We ran LAK on a free-standing 2D crystal of ZrSn3Se8 (No. 164) (layer count 1) and found that its electron affinity is 5.6 eV.

We ran vdW-DF-C09 on Sn_Ga in InGaO3 (No. 148) (1 out of 8) (remark: doubtful: it includes the strain energy of another functional's geometry) and found that its substitution energy is 1.4 eV.

We ran PBE on the TiSnSe4 (110) surface (No. 74) (5.3 Å thick layer) and found that its ionization potential is 5.6 eV.

We ran PBE on vanadium substituting for Ta (6-fold site) in Ta2NbN3 (No. 190) (doped with 25% vanadium) and found that its density of states within about 0.4 eV of the Fermi level is 0.173 states/eV per atom.